DFT results

* SiH2Cl2 on fluorinated bixbyite In2O3(111) (3.4 bridging F/nm²), coverage 0.56 per nm², reacted: split into SiH2Cl (on O) and Cl (on In), 1 Si-Cl bond opened: ωB97M-V//r²SCAN+rVV10 (remark: not checked against measurements; other products may be lower) E_ads for reactive adsorption from the gas phase (negative if exothermic) -1.85 eV
* wurtzite Al0.67Sc0.33N with Zn on 6.25% of the cation sites and compensating vacancies on 2.08% of the N sites, cell and ions relaxed to zero stress, one Al29Sc16Zn3N47 SQS cell, single ferroelectric domain: r²SCAN (remark: not checked against measurements) piezoelectric constant e33 2.42 C/m², piezoelectric constant e31 -0.64 C/m², piezoelectric constant e15 -0.25 C/m², thin-film piezoelectric stress constant e31,f (clamped) -2.13 C/m²
* elementary step IrO2* + * → IrO* + O* on Ir(111): RPBE//rev-vdW-DF2 (remark: this method puts whole depositions too far uphill) reaction energy for separately adsorbed reactants and products -0.32 eV
* a-InGaZnO4 (low density, 5.24 g/cc), O atom (bonded to 1 In, 1 Ga and 1 Zn; 3.79 Å from the defect) at interstitial H (charge -1; as H on metal; nearest metals In at 1.8 Å, In at 2.9 Å, Zn at 3.3 Å, In at 3.4 Å and Zn at 3.5 Å): LAK on r²SCAN geometries (remark: such values missed their lab check; a learned potential made the glass; usually not the lowest form at this charge) ¹⁷O C_Q 5.44 MHz